Simulation summary

compound	symmetry	case	theory	remark	emission bandwidth at 0 K for electron capture by a center of charge 0 [eV]	emission linewidth at 0 K for hole capture by the -1 charge state [eV]
polar orthorhombic hafnia	Pca2_1	N on the O site (N_O), 4-fold Hf-coordinated O site, mean distance 2.18 Å, total magnetic moment 1 μB for q = 0 and 0 μB for q = -1, metastable configuration for q = 0	HISS	such values missed their lab check	0.55	0.52
diamond cubic silicon	-	O–Pt defect pair (O_i–Pt_Si), M_tot = 0 μ_B at q = 0, M_tot = 1 μ_B at q = -1	HISS	such values missed their lab check	0.12	0.12